Crystal & Symmetry & System & Theory & Remark & Result \\
\hline
amorphous gallium-zinc oxide (2:1 Ga:Zn) & - & Zn atom (bonded to 5 O at 1.97 to 2.23 Å), pristine, quenched model 3 & r²SCAN with semicore states & such values missed their lab check; a learned potential made the glass & nuclear quadrupole coupling constant C_Q of ⁶⁷Zn -13.0 MHz \\
gaseous VOBr & - & name: bromooxovanadium & binary-encounter-Bethe (BEB) theory on G0W0 levels//ωB97X-D3(BJ) & not checked against measurements & maximum total ionisation cross section by electron impact 9.67 Å²; position of the maximum in the electron ionisation cross-section 74 eV \\
monoclinic HfO$_{2}$($\bar{1}$11) with oxygen replaced by sulfur at 3.1 per nm², starting from the clean surface & - & recoil ejection of S from the surface, 1.31 nm² slab at 0 K, outermost S launched along the outward normal, 2 bonds to substrate Hf & RPBE on r²SCAN geometries & not checked against measurements & unrelaxed removal energy of neutral S (all atoms fixed) 6.50 eV \\
WO$_{3}$ & No. 14 & rhenium on the tungsten site & HSE06 & - & d$_{NN}$(Re–O) at q = +1 1.71 angstrom; rhenium displacement from the lattice site in the +1 charge state 0.05 angstrom; d$_{NN}$(Re–O) at q = 0 1.70 angstrom; rhenium displacement from the lattice site in the 0 charge state 0.10 angstrom; d$_{NN}$(Re–O) at q = -1 1.70 angstrom; rhenium displacement from the lattice site in the -1 charge state 0.14 angstrom \\
Si0.5Ge0.5(100), with OH on each dimer's Si and H on its Ge, on alternate sides of the row & - & band of the C-H stretch of CH3 bonded to N (one mode per cell) at the reacting site after the step O-H* + Hf(NMe2)4 → O-Hf(NMe2)3* + HNMe2, 1.2 nm² cell & r²SCAN+rVV10 & one random arrangement of the alloy; the product may have lower forms & harmonic wavenumber 2978 cm^-1; anharmonic frequency (Morse estimate) 2844 cm^-1; harmonic wavenumber with deuterium substituted for hydrogen 2200 cm^-1 \\
In$_{2}$O$_{3}$ glass & - & one H2O molecule & PBE0-D3(BJ) on r²SCAN+rVV10 geometries & not checked against measurements; a learned potential made the glass; for the intact gas, which may also react with the glass; in some cells the energy may include a settling of the glass, or a lower site may be missing & incorporation energy at the lowest-energy site (relative to the isolated gas species, negative if bound, median of 5 supercells) -0.26 eV \\
reaction AlH2(Me-amd)* → AlH2* + Me-amd* on Al-terminated Ni2Al3(10-11) & - & Me-amd: N,N'-dimethylacetamidinate & rev-vdW-DF2 & this method missed its lab check; the barrier may be far too high, as the path may not begin at the reactant's lowest pose; no saddle, as the path falls straight to the products & top of the proposed energy profile, referenced to the adsorbed reactant 0.57 eV; E$_{max}$(proposed path) − E(gas-phase reactant) -2.34 eV \\
O interstitial near the amorphous Al$_{2}$O$_{3}$/amorphous InGaZnO$_{4}$ interface & - & in a-Al$_{2}$O$_{3}$, 5.0 Å from interface 2, nearest neighbours 2 Al + 1 O (q = 0) and 3 Al (q = -2), E$_{F}$ at the top of the a-InGaZnO$_{4}$ valence band, vs. O$_{2}$ molecules & r2SCAN & one site in one model; its depth differs with its charge; not checked against measurements & E$_{form}$(q = -2) 3.05 eV \\